Calculations on brannerite-type CdO₆V₂ with r2SCAN yield a density of 4.80 g cm⁻³, a formation energy with respect to competing phases of -12 meV per atom and an E_coh per atom of 5.35 eV/atom. When it is measured, the density is 4280 kg/m³.
Calculations on Al₃AuGe₂Mg₃ (P6̄2m, #189) (elements: metals) with r2SCAN yield a ΔE for the lowest-energy site swap of two unlike atoms of 0.79 eV.
Calculations on a (010)-oriented surface of CdCsErTe₃ (Cmcm, #63) with HSE06, as a correction to r2SCAN+rVV10 (remark: 4f levels left out) yield a HSE06-calculated ionization energy (IE) of 2.96 eV and a HSE06 electron affinity of the most stable surface of 0.90 eV.
With r2SCAN, we obtain for CrIn₃O₆ (Ia3̄, #206) an elastic shear modulus of 74 GPa and a Young's modulus of elasticity of 194 GPa.
Calculations on Bi₂CaZn (I4/mmm, #139) with r2SCAN yield an incompressibility of 39 GPa.
With r2SCAN, we obtain for C₄CoSc₃ (Immm, #71) a density of 4.55 g cm⁻³, a formation energy with respect to competing phases of -50 meV per atom, an E_coh per atom of 6.43 eV/atom and an electronic DOS g(E_F) of 0.31 per eV per atom.
With r2SCAN, we obtain for a (112)-oriented surface of Co₂Ga₄Mn (P4/mmm, #123) a surface energy σ of 1.43 J/m².
Calculations on a (110)-oriented surface of NSc₃Sn (Pm3̄m, #221) with r2SCAN yield a surface energy σ of 1.53 J/m².